Simulation summary

When ordered Sc2In0.5Al0.5 (space group Amm2) is calculated with PBEsol, the D(E) averaged from about 0.4 eV below to about 0.4 eV above EF is 1.155 states/eV per atom.
We ran MACE-MPA-0 (machine-learned potential) on Ba2Mg2P2O (space group I4/mmm) and found that its formation energy per atom is -1.4 eV atom⁻¹.
When AlB2N3 (space group Imm2) is calculated with LAK, the atomic volume is 7 Å3/atom.
We ran PBEsol on MoRh5 (space group P-62m) (constrained to the MoPd5 lattice) and found that its ab-plane electron-phonon resistivity at room temperature is 25.13 μΩ-cm, its c-axis ρe-ph at room temperature is 14.70 μΩ-cm, its EPC constant λ is 0.413 and its 300 K electron mean free path is 4.551 nm.